DFT results

Calculations on the point defect Sb(Si) in Sr₃SiO₅ (space group P4/ncc) (sublattice concentration 1/4) with LDA yield a M_tot per cell of 1 μB and a highest spin magnetic moment among all atomic sites of 0.265 μB.

With MACE-MPA-0 (machine-learned potential), we obtain for AlCoTa₄ (space group P4/mcc) (remark: without LO-TO splitting) a top zone-centre optical mode of 444 1/cm.

With PBEsol, we obtain for Nb6AlGaC2 (space group Amm2) a R(589 nm) of 50.90 %, a refractive index at a wavelength of 589 nm of 3.517, a refractive index at a wavelength of 193 nm of 1.989 and an optical constant k at λ = 193 nm of 2.097.

Calculations on the point defect Ir(Cr) in cubic Laves phase Cr₂Ta (sublattice concentration 1/16) with r²SCAN-L yield a density of states N(E) averaged over approximately E_F ± 0.4 eV of 1.128 states/eV per atom.